First-principles data

Calculations on a neutral S vacancy in W2SSe3 (P3m1) (24-atom cell, from the pure elements) with GGA-PBE (remark: doubtful: it includes the strain energy of another functional's geometry) yield an energy of formation of 3.35 eV.
With MACE-MPA-0 (machine-learned potential), we obtain for a neutral gallium monovacancy (site 4 of 4) in ordered Na₀.₅Li₀.₅Ga₄ (C2/m, #12) (30-atom cell, from the pure elements) an energy of formation of 0.41 eV.
With r²SCAN, we obtain for a neutral C interstitial in hexagonal Ta5Si3 (P63/mcm) (32-atom cell, Ta-rich) an energy of formation of -3.08 eV.
Calculations on a neutral tellurium monovacancy in hafnium ditelluride (P3̄m1, #164) (27-atom cell, Hf-rich) with PBE+D3(BJ) yield an energy of formation of 1.84 eV.
With GGA-PBEsol, we obtain for a neutral O interstitial in HfIr3 (Pm-3m) (32-atom cell, Hf-rich) an energy of formation of 0.49 eV.
Calculations on a neutral aluminum antisite on the arsenic site (site 2 of 4) in AlAs₆Ga₅ (Cm, #8) (36-atom cell, from the pure elements) with SevenNet-l3i5 (machine-learned potential) yield an energy of formation of 2.12 eV.
With GGA-PBEsol, we obtain for a neutral indium monovacancy (site 2 of 2) in ordered In₀.₄Ga₀.₂Al₀.₄P (Cm, #8) (30-atom cell, from the pure elements) (remark: doubtful) an energy of formation of 3.68 eV.
With r²SCAN, we obtain for a neutral iron antisite on the cobalt site in CoFe₇ (Im3̄m, #229) (32-atom cell, Fe-rich) (remark: doubtful: it includes the strain energy of another functional's geometry) an energy of formation of 0.03 eV.
With PET-OMAD-S (machine-learned potential), we obtain for a neutral interstitial lithium atom in Ge₄SiSn (C2, #5) (24-atom cell, from the pure elements) an energy of formation of -0.22 eV.
Calculations on a neutral Se interstitial in Bi2O2Se (I4/mmm) (25-atom cell, from the pure elements) with MACE-MPA-0+D3(BJ) (machine-learned potential) yield an energy of formation of 1.72 eV.
With MACE-MPA-0 (machine-learned potential), we obtain for a neutral O vacancy (site 1 of 2) in Mg2GeSiO6 (R3) (40-atom cell, from the pure elements) an energy of formation of 6.55 eV.
Calculations on a neutral oxygen monovacancy (site 2 of 4) in magnesium gallate (R3m, #160) (28-atom cell, from the pure elements) with MACE-MPA-0 (machine-learned potential) yield an energy of formation of 5.71 eV.
Calculations on a neutral aluminum antisite on the indium site (site 3 of 5) in AlGaIn₅N₇ (R3m, #160) (42-atom cell, from the pure elements) with DFT-LDA (remark: doubtful: it includes the strain energy of another functional's geometry) yield an energy of formation of -2.46 eV.
Calculations on a neutral arsenic monovacancy in ordered TaAs₀.₅P₀.₅ (Imm2, #44) (36-atom cell, from the pure elements) with GGA-PBE yield an energy of formation of 3.76 eV.
With GGA-PBE, we obtain for a neutral oxygen monovacancy (site 3 of 6) in ordered Hf₀.₇₅Zr₀.₂₅O₂ (Amm2, #38) (24-atom cell, from the pure elements) an energy of formation of 5.99 eV.
Calculations on a neutral Ti vacancy (4-fold site) in Ti8C5 (R-3m) (26-atom cell, Ti-rich) with GGA-PBEsol yield an energy of formation of 6.39 eV.
With DFT-LDA, we obtain for a neutral tellurium monovacancy in a sheet of gallium telluride (under +2.4% of biaxial strain in its plane, 36-atom cell, Te-rich) (remark: doubtful: it includes the strain energy of another functional's geometry) an energy of formation of 2.94 eV.
Calculations on a neutral copper monovacancy (site 1 of 3) in CuO₂Sn (Pm, #6) (24-atom cell, from the pure elements) with GGA-PBE yield an energy of formation of 0.87 eV.
Calculations on a neutral silver monovacancy in AgCuNa₂O₄ (Pm, #6) (under +0.5% of biaxial strain in the (100) plane (on the ordered crystal's own axes), 32-atom cell, from the pure elements) with GGA-PBE yield an energy of formation of 3.49 eV.
Calculations on a neutral gallium antisite on the arsenic site (next to 1 Al and 3 Ga) in AlAs₃Ga₂ (P3m1, #156) (54-atom cell, from the pure elements) with optB86b-vdW (remark: doubtful: it includes the strain energy of another functional's geometry) yield an energy of formation of 2.05 eV.
With PBE+D3(BJ), we obtain for a neutral O interstitial in wurtzite SnC (P63mc) (36-atom cell, Sn-rich) (remark: doubtful: it includes the strain energy of another functional's geometry) an energy of formation of 0.18 eV.
Calculations on neutral interstitial palladium in NiAs-type palladium monotelluride (32-atom cell, Pd-rich) with GGA-PBE (remark: doubtful: it includes the strain energy of another functional's geometry) yield an energy of formation of 1.46 eV.
Calculations on a neutral calcium monovacancy in cubic perovskite cesium calcium fluoride (Pm3̄m, #221) (35-atom cell, from the pure elements) with SevenNet-l3i5 (machine-learned potential) yield an energy of formation of 12.19 eV.
Calculations on a neutral chlorine monovacancy in B1 lithium chloride (54-atom cell, Li-rich) with GGA-PBE yield an energy of formation of 0.83 eV.